DFT results

Q: What does HSE give for the (001) surface of Sc2CrC2 (space group C2/m) (22.0 Å film)?
A: The calculated Eg is 0.0 eV.